Computed values

Ba₃KO₁₆SbSn₅ [P2₁/m] was studied in r2SCAN, where its volume equals 16.1 Å³/atom.
Within r2SCAN, O₇TiV₂ [Pa-3] (window: 700 1400) is found to have a strongest Raman line between 700 and 1400 cm⁻¹ of 744 cm⁻¹, a scattering efficiency of the strongest Raman line between 700 and 1400 cm⁻¹ of 2310.3 10⁻⁹ per cm and steradian, a scattering efficiency of all the Raman lines between 700 and 1400 cm⁻¹, longitudinal ones aside of 2939.3 10⁻⁹ per cm and steradian, a share of the strongest Raman line between 700 and 1400 cm⁻¹ in the spectrum's area of 55 % and a highest vibration at Γ, without the longitudinal shift of 1050 cm⁻¹.
Within r²SCAN+rVV10, BaCu₂O₄ [Cmmm] is found to have a shear modulus of 29 GPa and a Young's modulus of 77 GPa.
Within r²SCANh, AlNb3O6 [P6322] is found to have a theoretical least direct gap of 2.32 eV, a theoretical band gap with spin-orbit coupling of 2.08 eV, a density of 6.14 g/cm³ and an energy above competing phases of 63 meV/atom.
AsCsMoO₈Ti [P-1] was studied in r2SCAN, where its formation energy equals -2.23 eV/atom.
Within r2SCAN, Pd2PtCd2In [Pmc21] is found to have a net magnetic moment of 0.00 μB/atom.
In₃O₆Ta₂ [C2/m] was studied in r²SCAN+rVV10, where its formation energy equals -2.24 eV/atom.
Pb₂SSe [R-3m] was studied in HSE06, where its volume equals 28.0 Å³/atom.